PBEsol on HSE06 geometries predicts that a Ca-for-Al substitution next to a Zr-for-Al substitution in wurtzite aluminium nitride (charge +1, spin 1/2, about C1 symmetry, nucleus: Al with 4 N at 1.86 to 1.94 Å, 1.94 Å from the atom with the most spin) has a ²⁷Al quadrupolar coupling constant of 8.13 MHz and a net unpaired spin inside the atomic Voronoi polyhedron of 0.002 electrons.